Calculated properties

We ran HSE06 with spin–orbit coupling on electrons in monoclinic Al1 Bi2 O6 Sc1 (space group P2₁/c, #14) and found that its Seebeck coefficient at 900 K (doping 1e+18 per cm³) is -770 μV/K, its Seebeck coefficient at 900 K (doping 1e+19 per cm³) is -572 μV/K, its Seebeck coefficient at 900 K (doping 1e+20 per cm³) is -376 μV/K and its Seebeck coefficient at 900 K (doping 1e+21 per cm³) is -190 μV/K.
When holes in defect chalcopyrite CdAl2S4 (space group I-4) is calculated with HSE06 with spin–orbit coupling, the Seebeck coefficient at 900 K (doping 1e+18 per cm³) is 857 μV/K, the Seebeck coefficient at 900 K (doping 1e+19 per cm³) is 658 μV/K, the Seebeck coefficient at 900 K (doping 1e+20 per cm³) is 460 μV/K and the Seebeck coefficient at 900 K (doping 1e+21 per cm³) is 261 μV/K.
We ran HSE06 with spin–orbit coupling on holes in monoclinic La1 P7 (space group P2₁/c, #14) and found that its Seebeck coefficient at 900 K (doping 1e+18 per cm³) is 732 μV/K, its Seebeck coefficient at 900 K (doping 1e+19 per cm³) is 544 μV/K, its Seebeck coefficient at 900 K (doping 1e+20 per cm³) is 346 μV/K and its Seebeck coefficient at 900 K (doping 1e+21 per cm³) is 151 μV/K.
We ran HSE06 with spin–orbit coupling on holes in gamma-GeSe (space group P63mc) and found that its Seebeck coefficient at 900 K (doping 1e+18 per cm³) is -91 μV/K, its Seebeck coefficient at 900 K (doping 1e+19 per cm³) is -50 μV/K and its Seebeck coefficient at 900 K (doping 1e+20 per cm³) is 133 μV/K.